formula, case, functional, remark, initial-state In 1s binding-energy shift (relative to its element's mean in the defect-free film) [eV], initial-state In 1s binding-energy shift (relative to the same atom without the defect) [eV]
amorphous InGaZnO4, "In atom (with a share of the trapped electrons; neighbours O at 2.13, 2.16, 2.26, 2.34 and 2.47 Å; nearest metal In at 2.96 Å; 3.86 Å from the defect) at an O vacancy holding one H (charge -1; as H on metal; the missing O was bonded to 3 In; nearest metals In at 1.9 Å, In at 2.0 Å, In at 2.2 Å, Zn at 3.0 Å and In at 3.1 Å)", DFT-r2SCAN, "not checked against measurements; a learned potential made the glass; it may ionize in a larger cell; metals trap two of the electrons, and in HSE06 such forms are almost never as stable as charge +1; without the cell's charged background, about 0.2 eV higher per unit of positive charge; with the core hole its sign may differ", 0.42, -0.08